tetragonal Ni2CuGa [I4/mmm, #139] by PET-OMat-S (machine-learned potential) => C44 105.1 GPa, VRH Poisson's ratio 0.318, longitudinal sound speed in the polycrystalline material 5.402 km/s, polycrystalline transverse sound velocity 2.792 km/s, θD from the mean sound velocity 410.1 K
rhombohedral KInO2 [R-3m, #166], on the lattice of KLuO2 by GGA-PBEsol (remark: without LO-TO splitting) => highest-frequency Γ mode without LO–TO splitting 446 cm⁻¹